According to DFT (PBEsol), W2CoPt in I4/mmm has a ΔHf of -0.1 eV atom⁻¹. According to DFT (PBEsol), a neutral Ag vacancy (site 1 of 5) in hexagonal PtAg₁₅ in P-6m2, no. 187 (Ag-rich limit, 32-atom supercell) has an energy of formation of 0.8 eV.